{"compound": "InGaZnO4", "space_group": "P2/m", "system": "S on O's site, Ga and Zn ordered in rows, charge 0, on the O site with 1 Ga at 1.94 Å and 3 In at 2.21 to 2.23 Å, atom: In with 5 O at 2.13 to 2.26 Å and 1 S at 2.46 Å, 2.5 Å from the defect", "method": "HSE06 ΔSCF on r2SCAN geometries", "remark": "such values missed their lab check, which had only other elements", "In 3d core-level shift relative to the same site in the perfect crystal [eV]": -0.02, "In 3d core-level binding energy shift relative to the average over In sites in the perfect crystal [eV]": 0.00}
{"compound": "the reaction CH2CCCCH* + O* → CHCCCCH* + OH* on Mo(110)", "method": "rev-vdW-DF2", "remark": "this method missed its lab check", "activation energy relative to the separately adsorbed reactants [eV]": 1.47}
{"compound": "cubic SrTiO3", "system": "C-for-Ti substitution (CTi)", "method": "DD-RSH-CAM", "remark": "a further charge may be stable", "lowest stable charge state [e]": 0.00}
{"compound": "amorphous-state HfOF2", "system": "reaction Hf(CH3)3* + F* + Al(CH3)3(g) → Hf(CH3)4* + AlF(CH3)2(g) at a top Hf atom (originally bonded to 6 F), 1.39 nm² cell", "method": "ωB97M-V//r2SCAN+rVV10", "remark": "not checked against measurements; one site of one small amorphous model", "energy change on ligand uptake [eV]": 0.40}
{"compound": "Si(100)-2×1 surface saturated with H–Si–Si–OH dimers, all oriented the same way within a row", "system": "O atom (in O3Ru; bonded to Ru, and to 2 Si of the surface; one of 2 alike) of reacted RuO4 (split into O2Ru (on Si) and 2 × O (on Si)), coverage 0.85 per nm²", "method": "r2SCAN+rVV10", "remark": "other products may be lower", "length of the O–Ru bond [Å]": 2.20, "shortest O–Si bond length to the surface [Å]": 1.68, "distance from O to the farthest surface Si atom bonded to it [Å]": 1.71, "height relative to the topmost heavy atom of the surface before adsorption [Å]": -2.8}
{"compound": "HfSiO4 with an amorphous structure", "system": "one H2O molecule", "method": "PBE0-D3(BJ) on r2SCAN+rVV10 geometries", "remark": "not checked against measurements; a learned potential made the glass; for the intact gas, which may also react with the glass", "binding energy at the deepest site in the host (free gas as zero, negative if bound, median across 5 cells) [eV]": -1.26}
{"compound": "Hf0.5Zr0.5O2:Sb (Pca2₁, 12.5% cation-site substitution, 3.12% of O sites vacant for charge balance)", "system": "stress-free, one quasi-random Hf14Zr14Sb4O62 cell, single domain, axis 1 the long one and 3 along the polarization as counted from fluorite", "method": "DFT (r2SCAN)", "remark": "not checked against measurements", "elastic stiffness C11 [GPa]": 251, "elastic stiffness C22 [GPa]": 311, "elastic stiffness C33 [GPa]": 299, "elastic stiffness C23 [GPa]": 94, "elastic stiffness C13 [GPa]": 69, "elastic stiffness C12 [GPa]": 104}
{"compound": "Pt2NiGe", "space_group": "#69", "system": "r2SCAN structure, axes a < b < c", "method": "LAK", "a-axis ρ₀λ figure of merit in the constant-mean-free-path approximation [×10⁻¹⁶ Ω m²]": 46.9, "product of bulk resistivity and electron mean free path for current along b, with constant mean free path [×10⁻¹⁶ Ω m²]": 37.8, "product of bulk resistivity and electron mean free path for current along c, with constant mean free path [×10⁻¹⁶ Ω m²]": 46.2, "ρ·λ (constant-MFP model, with ρ taken as 3/Tr σ) [×10⁻¹⁶ Ω m²]": 43.2}